DFT results

When a Ga atom (bonded to 4 O; 3.61 Å from the defect) at an O vacancy (charge +2; the missing O was bonded to 3 In; nearest metals In at 1.9 Å, In at 2.3 Å, In at 2.3 Å, Ga at 3.0 Å and Ga at 3.5 Å) in InGaZnO4 (amorphous, quench rate = 3 K/ps) is calculated with LAK on r2SCAN geometries (remark: such values missed their lab check; a learned potential made the glass), the ⁷¹Ga quadrupolar coupling constant C_Q is -22.8 MHz.
When the reaction PH2(tBu) → PH(tBu)* + H* (opening one of the surface's Si-O bonds; PH2(tBu) = (tert-butyl)phosphine) on dried non-crystalline SiO2 featuring exposed, strained Si sites and free OH groups at an areal density of 1.4 nm⁻² (in-plane cell area 1.45 nm², pressure of the gas 10 Pa) is calculated with transition-state theory on HSE06-D3(BJ)//r2SCAN+rVV10 (remark: r2SCAN+rVV10 missed its lab check on sticking probabilities; one patch of a glass that a learned potential made; the slab has a lower form; with estimated vibrations), the log10(k/s⁻¹) from the adsorbed state at 250 °C is 2.4.
We ran r2SCAN on an In atom (with a share of the trapped electrons; neighbours O at 2.08, 2.12, 2.31 and 2.39 Å; nearest metal In at 2.80 Å; 1.97 Å from the defect) at an O vacancy (charge 0; the missing O was bonded to 4 In; nearest metals In at 1.8 Å, In at 2.0 Å, In at 2.6 Å, In at 3.0 Å and In at 3.7 Å) in amorphous In2O3 (remark: such values missed their lab check, which had only other elements; a learned potential made the glass; it may ionize in a larger cell) and found that its indium-115 quadrupolar coupling C_Q is 294 MHz and its quadrupolar asymmetry parameter ηQ is 0.34.
When the gas-phase reaction MoCl5 + Si(NH2)4 → Mo(NHSi(NH2)3)Cl4 + HCl (second reactant: a molecular model of an amino group; surface modeled: silicon nitride) is calculated with PBE0-D3(BJ)//ωB97X-D3(BJ) (ωB97X-V for some structures) (remark: not checked against measurements; the new group bends back onto the metal, which a surface may not allow), the molar reaction enthalpy ΔrH at T = 298 K is -64.7 kJ mol⁻¹.
When single-layer Ga2Se3 with an α-In2Se3-type structure (at +2% biaxial strain, uniform polarization reversal at fixed lattice, starting with the fourfold metal below and sixfold above, s is the path length over all atoms) is calculated with r2SCAN+rVV10 (remark: not checked against measurements), the height of the middle anion above the metals' mean at s = 0.29 Å is 0.36 Å, the height of the middle anion above the metals' mean at s = 0.58 Å is 0.33 Å, the height of the middle anion above the metals' mean at s = 0.88 Å is 0.29 Å, the height of the middle anion above the metals' mean at s = 1.13 Å is 0.24 Å, the height of the middle anion above the metals' mean at s = 1.48 Å is 0.17 Å and the height of the middle anion above the metals' mean at s = 1.74 Å is 0.11 Å.
When slip by 1/2[1-10] on the (111) plane in Ge [No. 227] (shuffle set, normal strain of +3% (positive = tensile), energies as enthalpies at that constant normal stress) is calculated with r2SCAN, the slip vector magnitude is 4.014 Å.
We ran CCSD(T)//ωB97X-D3(BJ) on the gas-phase dissociative ionization e⁻ + RhI(CO)3 → RhI(CO)2⁺ + CO + 2 e⁻ (remark: not checked against measurements) and found that its thermodynamic threshold (T = 0 K) is 10.23 eV.
We ran harmonic transition-state theory on rev-vdW-DF2 on the reaction CHNH2* → CHNH* + H* on Al-terminated θ-CuAl2(001) (remark: this method missed its lab check on barriers) and found that its log10 of the forward rate coefficient in s⁻¹ at 200 °C is 1.0, its log10 of the forward rate coefficient in s⁻¹ at 300 °C is 3.2, its log10 of the forward rate coefficient in s⁻¹ at 400 °C is 4.7 and its log10 of the reverse rate constant in s⁻¹ at 300 °C, per site at unit coverages is 4.5.
When the reaction Ir(Me-amd)* + O* → Ir(CH3NC(CH3)NCH2)* + OH* on Ir(111) (Me-amd: N,N'-dimethylacetamidinate) is calculated with harmonic transition-state theory on r2SCAN+rVV10//rev-vdW-DF2 (remark: the same calculation in rev-vdW-DF2 missed its lab check on barriers), the log10 of the forward rate constant in site⁻¹ s⁻¹ at 200 °C and unit coverages is -1.2, the log10 of the forward rate constant in site⁻¹ s⁻¹ at 300 °C and unit coverages is 1.3, the log10 of the forward rate constant in site⁻¹ s⁻¹ at 400 °C and unit coverages is 3.0 and the log10 of the reverse rate constant in s⁻¹ at 300 °C, per site at unit coverages is 2.1.
When Y substituting for Hf at the 180° domain wall on (100) in ferroelectric orthorhombic (Pca2_1) HfO2 (with the tetragonal pattern reversed and the polar layers in register, charge -1, defect at (0, 0, 0) of the non-polar parent's cell, one defect per 51 Å² of wall, wall moving with oxygen crossing the cation plane) is calculated with r2SCAN+rVV10 (remark: not checked against measurements; uncorrected for its images' field, which can attract the wall), the energy barrier for the domain wall to step through the defect in the easier direction is 0.042 eV, the domain-wall step barrier through the defect, harder direction is 0.214 eV, the highest overall energy barrier for domain-wall motion past the defect in the easier direction is 0.275 eV and the overall activation energy for the domain wall to cross the defect, harder direction is 0.287 eV.
When a Mo atom (in C5MoO5; bonded to 5 C, and to 2 Ni and 2 Al of the surface) of reacted Mo(CO)6 (split into C5MoO5 (on Al and Ni) and CO (on Ni)) on bare NiAl(110) (coverage 1.08 per nm²) is calculated with r2SCAN ΔSCF on r2SCAN+rVV10 geometries (remark: its lab check passed, but had no case like this; its calibration, in a metal, may not carry over; other products may be lower; less sure for a transition metal in a compound), the EB(Mo 3d5/2) (EF = 0, calibrated to one experimental line) is 228.25 eV.
When a Hf atom (in C11H13Hf; bonded to 11 C, and to 2 O of the surface) of reacted HfCp2Me2 (split into C11H13Hf (on O) and CH3 (on Mo)) on Mo(110) with half a monolayer of O adsorbed at three-fold hollows in a (2×1) pattern (coverage 0.89 × 10¹⁴ cm⁻²) is calculated with RPBE ΔSCF on r2SCAN+rVV10 geometries (remark: its lab check passed, but had no case like this; its calibration, in a metal, may not carry over; other products may be lower; less sure for a transition metal in a compound), the EB(Hf 4f7/2) (EF = 0, calibrated to one experimental line) is 15.97 eV.
When gaseous FeF2⁺ (sextet, cation of: iron difluoride) is calculated with ωB97X-D3(BJ), the harmonic wave number ν̃ of vibration 1 of 3 in order of increasing energy is 119 cm⁻¹, the harmonic wave number ν̃ of vibration 2 of 3 in order of increasing energy is 748 cm⁻¹ and the harmonic wave number ν̃ of vibration 3 of 3 in order of increasing energy is 889 cm⁻¹.
When a 4-atom nickel nucleus on clean TiN(111) (Ti-terminated) (non-reacted adsorption configuration) is calculated with RPBE (remark: the same calculation in r2SCAN+rVV10 missed its lab check; the program warned about an electronic state; the slab's magnetism may be an artefact), the energy of the heaped or upright form less the flat-lying form is 1.63 eV.
When the reaction O-H* + PH3 → O-PH2* + H2 on amorphous Al2O3 surface with an OH density of 7.2 nm⁻² (in-plane cell area 1.11 nm², pressure of the gas 10 Pa) is calculated with transition-state theory on ωB97M-V//r2SCAN+rVV10 (remark: r2SCAN+rVV10 missed its lab check on sticking probabilities; includes a surface proton's move; one patch of a glass that a learned potential made; other bonds change too; the slab has a lower form), the log₁₀ of the net reaction rate per surface site (s⁻¹) at 150 °C, side reactions ignored is -23.4, the log₁₀ of the net reaction rate per surface site (s⁻¹) at 250 °C, side reactions ignored is -18.8, the log₁₀ of the net reaction rate per surface site (s⁻¹) at 350 °C, side reactions ignored is -15.7 and the log₁₀ of the net reaction rate per surface site (s⁻¹) at 450 °C, side reactions ignored is -13.4.
We ran r2SCAN on oxygen-vacancy-assisted migration of oxygen-site nitrogen in rock-salt MgO (path: the lowest for long-range travel, charge +1) (remark: a rival form or path lies close; not checked against measurements) and found that its migration barrier at a hydrostatic volumetric strain of -1.5% is 2.638 eV, its migration barrier at a hydrostatic volumetric strain of +1.5% is 2.532 eV, its lowest migration barrier over all orientations under -2% biaxial strain in the (001) plane is 2.628 eV, its lowest migration barrier over all orientations under +2% biaxial strain in the (001) plane is 2.390 eV, its Em under [110] uniaxial stress at -1% strain (most favourable orientation) is 2.529 eV and its Em under [110] uniaxial stress at +1% strain (most favourable orientation) is 2.405 eV.
We ran PBEsol ΔSCF on HSE06 geometries on a Si atom (bonded to 3 O at 1.62 to 1.65 Å and 1 Si at 2.62 Å; 1.4 Å from the defect's centre; 3.3 Å into the amorphous SiO2 from the interface) at an O vacancy (charge 0; 3.0 Å into the amorphous SiO2 from the interface) in a stack of SiO2/Si0.75Ge0.25(001) strained to Si (remark: atoms' shifts narrowly missed their lab check; one small model of the interface; the alloy is an ordered stand-in; a final state kept from drawing electrons into an empty level; the frozen core made Si's shifts 12% too large in test molecules; includes this model's interface dipole) and found that its Si 2p core-level shift (CLS) from the mean binding energy inside the Si0.75Ge0.25 in the absence of the defect is 3.58 eV, its ΔE_init(Si 2p) relative to the mean binding energy inside defect-free Si0.75Ge0.25 is 1.86 eV and its contribution of final-state effects to the silicon 2p XPS peak shift from the mean position inside the Si0.75Ge0.25 without the defect is 1.72 eV.
When an unsupported (101) nanosheet comprising 8 cationic layers of orthorhombic Pca21-Hf0.5Zr0.5O2 (P ∥ c, alt. Hf/Zr planes, F⁻ ads. on (+) face, O swapped for F on (−) face, 1 each per 37 Å²) is calculated with one-shot HSE06 on r2SCAN+rVV10 orbitals and geometries (remark: not checked against measurements; the k-mesh can miss a band edge), the electron affinity χ of the positively poled surface, referenced to the bulk conduction band minimum is 2.05 eV and the EA (bulk band edge, negative polar face) is 2.56 eV.
When AlBr2I(a) → AlBr2(a) + I(a) on the Al-terminated (110) face of Al3Ti is calculated with harmonic transition-state theory on r2SCAN+rVV10//rev-vdW-DF2 (remark: the same calculation in rev-vdW-DF2 missed its lab check on barriers; no saddle was found on the path), the log10 of the forward rate coefficient in s⁻¹ at 200 °C is 12.8, the log10 of the forward rate coefficient in s⁻¹ at 300 °C is 13.0, the log10 of the forward rate coefficient in s⁻¹ at 400 °C is 13.1, the log10 of the reverse rate constant in s⁻¹ at 300 °C, per site at unit coverages is 12.4 and the log10 of the reaction probability per incident gas molecule at 300 °C is 0.0.
When a short-circuited Cu(110)/Hf0.5Zr0.5O2(001)/Cu(110) capacitor with a polar Pca2_1 film (8-cation-layer film, cation-ordered, fcc Cu electrodes strained to the film's lattice, monodomain, sharp interfaces, polarization referenced to the cubic fluorite phase) is calculated with RPBE on r2SCAN+rVV10 geometries (remark: the same calculation in HSE06 missed its lab check), the electron barrier height for polarization directed away from the interface is 1.72 eV, the Φn (P pointing toward the interface) is 1.83 eV, the hole SBH at the interface on the tail side of the polarization vector is 2.43 eV and the hole barrier height for polarization directed toward the interface is 2.31 eV.
We ran scalar-relativistic r2SCAN on an isolated pair of neutral Si and La atoms (lowest electronic state found, positive if the La end is positive) and found that its electric dipole moment μ(r = 0.6 Å) is 3.04 D, its electric dipole moment μ(r = 0.7 Å) is 3.50 D, its electric dipole moment μ(r = 0.8 Å) is 4.95 D, its electric dipole moment μ(r = 0.9 Å) is 5.56 D, its electric dipole moment μ(r = 1 Å) is 5.08 D and its electric dipole moment μ(r = 1.1 Å) is 3.71 D.
When the gas-phase dissociation YCp⁺ → Y⁺ + Cp is calculated with ωB97M-V//ωB97X-D3(BJ) (remark: not checked against measurements; a ground state's spin is unsure; spin-contaminated), the energy of dissociation at 0 K is 4.67 eV.
When the complex formed by a zinc vacancy and copper at the zinc position in wurtzite ZnO (lowest-energy configuration for each charge state) is calculated with r2SCAN (remark: not checked against measurements), the relaxation volume ΔV_rel of the -1 charge state, Fermi energy at the valence band edge is -1.7 Å³, the relaxation volume at charge -1, Fermi level at the bottom of the conduction band is -3.3 Å³, the change in formation energy per unit tensile biaxial strain in the (001) plane for charge state -1 with the Fermi level at the valence band maximum is 25 meV/%, the strain derivative of the defect formation energy for uniaxial stress along [100] (tensile strain positive), charge state -1, EF at the VBM, minimum over defect orientations is 3 meV/% and the upper limit over orientations of the formation energy vs. tensile strain slope, uniaxial stress along [100], charge -1, Fermi energy at the valence band edge is 13 meV/%.
When the complex formed by the hydrogen interstitial and a carbon self-interstitial in 4H-SiC [No. 186] (4H polytype, charge 0, Cs symmetry, local vibrational mode: the highest of 7, mainly a stretch of C-H) is calculated with r2SCAN, the mode kinetic energy fraction on the defect H is 0.93, the mode kinetic energy fraction on the defect C is 0.07 and the angle of the mode eigenvector to the crystallographic c axis at the defect's hydrogen atom is 42 deg.